DFT results

Ti<sub>3</sub>Ga<sub>3</sub>Al<sub>2</sub> (Pmmm, #47) by DFT (LDA) => DOS within ~0.2 eV of E<sub>F</sub> 0.534 states/eV per atom